Calculated properties

| crystal | space group | case | theory | volume per atom [Å^3/atom] |
|---|---|---|---|---|
| Rb$_{8}$WP$_{4}$ | Fd$\bar{3}$m | - | r2SCAN+rVV10 | 37.3 |
| MoPoO$_{5}$ | P2$_{1}$/c | - | r²SCAN | 13.6 |
| Sc5Nb2B8C2H2 | R-3m | no spin | r²SCAN | 10.1 |
| CaMgGaSiAs | P3m1 | - | r²SCAN | 22.1 |
| TaOsAlGe | P4/nmm | - | r²SCAN | 15.0 |
| Cd2SiS4 | Fddd | - | r²SCAN | 22.6 |
| LiLa$_{2}$S$_{3}$ | P$\bar{3}$m1 | - | r²SCAN | 23.9 |
| Ca$_{2}$Pd$_{4}$Zn$_{3}$ | Cmce | - | r²SCAN | 17.7 |